DFT results

compound & system & theory & remark & result \\
\hline
Ru(0001) (clean surface) & H2 adsorbed, 1.01 nm² surface unit cell & r2SCAN+rVV10 & the adsorbed molecule has a nearly broken bond & difference in cell dipole moment, after minus before adsorption (positive if its positive end points outward) 0.10 e Å; ΔΦ -0.19 eV; zero-point energy correction to the adsorption energy 0.07 eV; harmonic ΔS of adsorption at 250 °C and 1 bar -109 J/(mol K) \\
CH4 on clean β-Mo2N(001) & coverage 0.69 × 10¹⁴ cm⁻², molecular state & r2SCAN+rVV10 & this method missed its lab check; the surface is metastable, as it has a lower form & electronic adsorption energy ΔE_ads, exothermic negative -0.26 eV \\
glassy InGaZnO4 & H atom (neighbours Ga at 1.55 Å (which has 2 O); nearest O at 1.77 and 2.83 Å) at an O vacancy holding one H (charge 0; as H on metal; the missing O was bonded to 1 In, 1 Ga and 1 Zn; nearest metals Ga at 1.6 Å, In at 1.8 Å, Ga at 2.6 Å, Ga at 3.5 Å and Ga at 3.6 Å) & DFT (r2SCAN) & not checked against measurements; a learned potential made the glass; the structure isn't a minimum in HSE06; this form is never the stable one in HSE06 & isotropic hyperfine constant A_iso of ¹H 278 MHz; ¹H hyperfine coupling tensor principal component (smallest in magnitude) 274 MHz; ¹H hyperfine interaction along the principal axis of second-strongest coupling 275 MHz; largest-magnitude principal value of the ¹H hyperfine tensor 284 MHz \\
single Cu adatom on monolayer MoS2 under 1.5% of biaxial tension & - & transition-state theory on PBEsol with r2SCAN+rVV10's prefactor & the same calculation in r2SCAN+rVV10 missed its lab check on barriers & hopping rate per path in the easiest direction at 25 °C 6.6e+06 s⁻¹; hopping rate per path in the easiest direction at 100 °C 9.7e+07 s⁻¹; hopping rate per path in the easiest direction at 250 °C 2.1e+09 s⁻¹; hopping rate per path in the easiest direction at 400 °C 1.2e+10 s⁻¹ \\